Calculated properties

| Compound | Symmetry | Case | Method | Remark | Core-level O 1s binding-energy shift (relative to the same site in the perfect crystal) [eV] | Core-level O 1s binding-energy shift (relative to the mean over O's sites in the perfect crystal) [eV] |
|---|---|---|---|---|---|---|
| monoclinic IGZO | P2/m | pair made of interstitial hydrogen and an aluminum-on-gallium substitution, Ga and Zn ordered in rows, charge +1, atom: O with 1 H at 0.97 Å, 1 Al at 1.86 Å and 2 Zn at 2.11 to 2.12 Å, 1.0 Å from the defect | HSE06 ΔSCF on r2SCAN geometries | such values missed their lab check | 2.41 | 2.47 |